When an ordered monolayer of the alcohol C4H10O (R-OH → RO* + H*, R = butyl, H* on a surface anion) on bare rutile SnO2(110) (molecular coverage 3.11 nm⁻², 2 per periodic cell) is calculated with BEEF-vdW on rev-vdW-DF2 geometries (remark: this kind of calculation missed its lab check; sensitive to the slab's thickness; such changes were mostly too negative), the work function change upon coating (vacuum level shift, no band bending) is -1.21 eV.

We ran ωB97X-D3(BJ) on the gas-phase insertion reaction of SiCl2 with W(CH3)6 giving W(SiCl2CH3)(CH3)5 and found that its ΔS_rxn at 298 K and 1 bar is -179.2 J/(mol K) and its change in zero-point energy on reaction is 9.4 kJ/mol.